Simulation summary

SOGGA gives ordered Zr6IrTe1.5Se0.5 (P-6) a DOS within ~0.4 eV of EF of 0.713 states/eV per atom.
r2SCAN gives a neutral vacancy on the vanadium sublattice in TiVO3 (R32) (40-atom supercell) (remark: not the ground state) a DOS within ~0.4 eV of EF of 0.340 states/eV per atom, a spin polarization ratio near the Fermi energy of 27.61 %, a net magnetic moment of the simulation cell (spin only) of 16.95 Bohr magnetons and a max. atomic spin moment ms of 1.856 Bohr magnetons.
vdW-DF-C09 predicts that iodine replacing sulfur (site 1 of 4) in 6R-tantalum disulphide (2.78% I-doped) (remark: doubtful: the cells may differ in a second way, such as a distortion that only some of them made, so their differences needn't come from the stated change) has a DOS within ~0.4 eV of EF of 0.466 states/eV per atom.
TM gives D022 VNi3 a DOS within ~0.4 eV of EF of 0.814 states/eV per atom.
HSE06 gives a neutral strontium-on-barium antisite defect in Ba2SrAg2 (P4/mbm) (30-atom supercell) a DOS within ~0.4 eV of EF of 0.636 states/eV per atom.
PBEsol predicts that Ba2LaFe3O9 (P-3m1) has a DOS within ~0.4 eV of EF of 0.329 states/eV per atom, a spin polarization ratio near the Fermi energy of -45.61 % and a max. atomic spin moment ms of 2.741 Bohr magnetons.
r2SCAN gives Ni substituting for Au in Au2Ag7 (P-31m) (25% Ni) a DOS within ~0.4 eV of EF of 0.347 states/eV per atom.
r2SCAN predicts that a neutral Sn-on-Sc antisite (14-fold site) in Sc4RuRh2Sn (R-3m) (32-atom cell) has a DOS within ~0.4 eV of EF of 0.453 states/eV per atom.
PBEsol gives Ag2F5 (P-1) a DOS within ~0.4 eV of EF of 0.251 states/eV per atom.
BEEF-vdW gives SrAu2Cu (R-3m) a DOS within ~0.4 eV of EF of 0.285 states/eV per atom.
r2SCAN gives Zn substituting for Nb (site 3 of 3) in BaNb7O9 (P4/mmm) (1 in 14) a DOS within ~0.4 eV of EF of 0.275 states/eV per atom.
AM05 gives a neutral vacancy on the manganese sublattice in CaMnNiP2 (I-4m2) (25-atom supercell) a DOS within ~0.4 eV of EF of 0.575 states/eV per atom.
PBEsol+SOC predicts that MnCo4Ni2 (Cm) has a DOS within ~0.4 eV of EF of 1.372 states/eV per atom, a max. atomic spin moment ms of 1.638 Bohr magnetons and a highest atom-resolved orbital moment mL in absolute value of 0.070 Bohr magnetons.
rMS-RPBEl gives a neutral C vacancy (next to 2 Mo and 4 Ta) in Ta2Mo4C3 (C2/m) (27-atom cell) a DOS within ~0.4 eV of EF of 0.520 states/eV per atom.
r2SCAN+rVV10 predicts that ordered In2BiSe0.75S0.25 (C222) has a DOS within ~0.4 eV of EF of 0.299 states/eV per atom.
MS1 predicts that Sn5Te7 (P-3m1) has a DOS within ~0.4 eV of EF of 0.497 states/eV per atom.
PBEsol predicts that nickel replacing silicon (site 3 of 3) in La2RhPt3Si4 (P-4m2) (12.5% Ni-doped) (remark: doubtful: the average over energy may be far from the value at the Fermi level itself, and can even change the other way) has a DOS within ~0.4 eV of EF of 0.544 states/eV per atom.
TM gives MnAl10Au2 (C2/m) (dopants far apart) a DOS within ~0.4 eV of EF of 0.441 states/eV per atom, a spin polarization ratio near the Fermi energy of -22.52 %, a net magnetic moment of the simulation cell (spin only) of 1.726 Bohr magnetons and a max. atomic spin moment ms of 1.807 Bohr magnetons.
HSE06 predicts that selenium replacing oxygen (site 2 of 5) in Y3WO7 (C222_1) (1/28 substitution) has a DOS within ~0.4 eV of EF of 0.001 states/eV per atom.
r2SCAN+rVV10 predicts that lead replacing titanium (site 1 of 6) in Ti6V2CN3 (Cm) (1/18 substitution) has a DOS within ~0.4 eV of EF of 0.619 states/eV per atom.
mBEEF predicts that silver replacing gold in YAuSi (P31m) (1/9 substitution) has a DOS within ~0.4 eV of EF of 0.184 states/eV per atom.
HSE12s predicts that TiW7 (P-4m2) has a DOS within ~0.4 eV of EF of 0.544 states/eV per atom.
LDA predicts that Cu2CdSnSe2Te2 (Fmm2) has a DOS within ~0.4 eV of EF of 0.164 states/eV per atom.
HSE12s gives hexagonal pentatitanium trisilicide a DOS within ~0.4 eV of EF of 0.443 states/eV per atom.
r2SCAN predicts that a neutral vacancy on the selenium sublattice (site 3 of 4) in a sheet of Nb3ReSe8 (36-atom supercell) has a DOS within ~0.4 eV of EF of 0.289 states/eV per atom, a net magnetic moment of the simulation cell (spin only) of 0.033 Bohr magnetons and a max. atomic spin moment ms of 0.344 Bohr magnetons.
optB88-vdW predicts that arsenic replacing tellurium (site 3 of 3) in a sheet of HfZr2Se3Te3 (1/9 substitution) has a DOS within ~0.4 eV of EF of 0.176 states/eV per atom.
PBEsol predicts that Sc4B7C (Cmmm) (close pair) has a DOS within ~0.4 eV of EF of 0.276 states/eV per atom.
r2SCAN+rVV10 gives tungsten replacing molybdenum in Na2CrMoO4 (P2/m) (1/4 substitution) (remark: doubtful: the cells may be in different spin or electronic states, so their differences needn't come from the stated change) a DOS within ~0.4 eV of EF of 0.002 states/eV per atom and a net magnetic moment of the simulation cell (spin only) of 12 Bohr magnetons.
r2SCAN gives a substitutional nickel impurity (site 1 of 2) in elemental manganese (Mn) (P6_3/mmc) (16.7% Ni-doped) (remark: doubtful: the average over energy may be far from the value at the Fermi level itself, and can even change the other way) a DOS within ~0.4 eV of EF of 1.302 states/eV per atom.
HSE06 predicts that a neutral Sn vacancy in Sn2Ge3 (I41) (30-atom cell) has a DOS within ~0.4 eV of EF of 0.207 states/eV per atom.
r2SCAN+SOC gives indium replacing magnesium (site 2 of 4) in Ca3Mg7Ag4 (C2/m) (1/21 substitution) a DOS within ~0.4 eV of EF of 0.491 states/eV per atom.
MS1 gives barium replacing titanium in L12 TiPt3 (Pm-3m) (1/8 substitution) (remark: doubtful) a DOS within ~0.4 eV of EF of 0.385 states/eV per atom.